Computed values

According to PBEsol, Si: the Si(001) surface with 1 B, 4 P and 1 H added, structure 149515 has an E − E_initial of 0.42 eV.